Computed values

## wurtzite aluminium phosphide in P63mc
revPBE+D3(BJ) results
mean atomic volume: 20.0 Å^3/atom